First-principles data

At the r²SCAN level, Sc on Ce's site next to a vacancy of O in ceria (CeO2) (space group Fm-3m) (charge +1) (remark: such values missed their lab check, which had only other elements) shows a Ce 3d ΔBE (initial state, defective minus perfect crystal, 3-atom average at 3.1 Å from the defect center) of -0.03 eV, a defect-induced change in the 3d binding energy of one cerium atom 4.7 Å from the center of the defect (initial-state model, relative to the perfect crystal) of 0.04 eV, a defect-induced change in the 3d binding energy of one cerium atom 4.8 Å from the center of the defect (initial-state model, relative to the perfect crystal) of 0.05 eV, a Ce 3d ΔBE (initial state, defective minus perfect crystal, 3-atom average at 4.9 Å from the defect center) of 0.19 eV, a defect-induced change in the 3d binding energy of one cerium atom 5.6 Å from the center of the defect (initial-state model, relative to the perfect crystal) of 0.16 eV and a defect-induced change in the 3d binding energy of one cerium atom 5.7 Å from the center of the defect (initial-state model, relative to the perfect crystal) of 0.18 eV.